Calculated properties

compound  symmetry  system  theory  result
InGa₆As₇  R3m  -  PET-OMat-S (machine-learned potential)  atomic volume 24.6 Å3/atom
Hf₂VB₆  P6/mmm  -  r2SCAN-L  DOS within ~0.2 eV of EF 0.402 states/eV per atom
Ti₄N₃  I4/mmm  P = 10 GPa  LAK  DOS within ~0.2 eV of EF 0.514 states/eV per atom
HfZr₃Sb₂As₂  P3m1  -  DFT-r2SCAN  bulk modulus B 115 GPa